DFT results

compound; symmetry; method; bulk modulus [GPa]
MgSc2SnN4; I-42m; DFT-PBEsol; 135